[r2SCAN meta-GGA] monoclinic Ti₂Al₆Si in C2/m, no. 12: Ti–Si nearest-neighbor distance = 2.55 Å, Al–Al nearest-neighbor distance = 2.61 Å
[r2SCAN meta-GGA] trigonal Ca₂MgAg₃ in P3̄m1, no. 164: Mg–Ag nearest-neighbor distance = 2.92 Å, Ca–Ag nearest-neighbor distance = 3.00 Å